compound & space group & functional & remark & energy relative to the composition-weighted average of Cd₂SeS and Cd₂TeSe in their P3m1 forms [meV/atom] \\
\hline
Cd8Te3Se4S & P3m1 & HSE06 & doubtful: it includes the strain energy of another functional's geometry & 2.651 \\